An O atom (bonded to 4 Zn; 3.91 Å from the defect) at interstitial H (charge +1; as a hydroxyl; nearest metals Zn at 2.4 Å, In at 2.6 Å, Ga at 2.6 Å, In at 2.8 Å and In at 2.9 Å) in a-InGaZnO4 (cooling rate 270 K/ps) was studied in r²SCAN (remark: such values missed their lab check; a learned potential made the glass), where its C_Q(¹⁷O) equals 2.44 MHz and its η (EFG) equals 0.68.